Within r²SCAN, monoclinic MgHg$_{2}$ZnSe$_{4}$ (C2) (remark: doubtful: it includes the strain energy of another functional's geometry) is found to have an energy relative to the ordered I-42m structure of -3.696 meV/atom.
Within GGA-PBEsol, orthorhombic MgLi$_{2}$SiS$_{4}$ (Aem2) is found to have an energy relative to the ordered I-42m structure of 150.4 meV/atom.
orthorhombic Mg$_{2}$SnSiN$_{4}$ (Aem2) was studied in PBEsol+D3(BJ) (remark: doubtful: it includes the strain energy of another functional's geometry), where its energy relative to the ordered I-42m structure equals 18.06 meV/atom.
monoclinic Cd$_{3}$HgTe$_{4}$ (Pc) was studied in r²SCAN, where its energy relative to the ordered I-42m structure equals -0.466 meV/atom.
orthorhombic MgHgZn$_{2}$Te$_{4}$ (Aem2) was studied in LDA (remark: doubtful: it includes the strain energy of another functional's geometry), where its energy relative to the ordered I-42m structure equals -4.292 meV/atom.
Rb2CdPbTe4 (P4/nbm) was studied in GGA-PBEsol, where its energy relative to the ordered I-42m structure equals 3.001 meV/atom.
Within TM, orthorhombic Cu$_{2}$TlAlSe$_{4}$ (Aem2) (remark: doubtful: it includes the strain energy of another functional's geometry) is found to have an energy relative to the ordered I-42m structure of 29.50 meV/atom.
Within PET-OMat-S (machine-learned potential), orthorhombic Na$_{2}$CuSbS$_{4}$ (Pmm2) is found to have an energy relative to the ordered I-42m structure of 108.5 meV/atom.
Within PET-OMAD-S (machine-learned potential), Li2HgBr4 (Ama2) is found to have an energy relative to the ordered I-42m structure of 12.46 meV/atom.
orthorhombic Cu$_{2}$HgGeS$_{4}$ (Ama2) was studied in WC (remark: doubtful: it includes the strain energy of another functional's geometry), where its energy relative to the ordered I-42m structure equals 77.49 meV/atom.
Within r2SCAN50, Ag2ZnSnS4 (Aem2) (remark: doubtful: it includes the strain energy of another functional's geometry) is found to have an energy relative to the ordered I-42m structure of -3.236 meV/atom.
orthorhombic In$_{2}$CuMnS$_{4}$ (Pmm2) was studied in r²SCAN (remark: doubtful: it includes the strain energy of another functional's geometry), where its energy relative to the ordered I-42m structure equals 3.824 meV/atom.
orthorhombic Cu$_{2}$InGaTe$_{4}$ (Pmm2) was studied in HSE (remark: doubtful: it includes the strain energy of another functional's geometry), where its energy relative to the ordered I-42m structure equals 3.522 meV/atom.
orthorhombic In$_{3}$AlSb$_{4}$ (Pmm2) was studied in HSE, where its energy relative to the ordered I-42m structure equals 2.751 meV/atom.
Within r²SCAN, orthorhombic Ag$_{2}$Li$_{2}$TiS$_{4}$ (Aem2) (remark: doubtful: it includes the strain energy of another functional's geometry) is found to have an energy relative to the ordered I-42m structure of -19.30 meV/atom.
Hg4SSeTe2 (P1) was studied in WC (remark: doubtful: it includes the strain energy of another functional's geometry), where its energy relative to the ordered I-42m structure equals -4.348 meV/atom.